Computed values

| Formula | System | Method | Remark | O–O separation within the guest molecule [angstrom] | Maximum displacement of the membrane atoms [angstrom] | net spin magnetisation [μB] |
|---|---|---|---|---|---|---|
| one O2 molecule on free-standing graphene with a divacancy whose 4 rim atoms are replaced by N | in its physisorption well | r2SCAN+rVV10 | the molecule can also react with the sheet | 1.223 | 0.02 | 2 |